Within r2SCAN, orthorhombic MgNiIn (No. 70) is found to have a net moment of 0.00 μB per atom.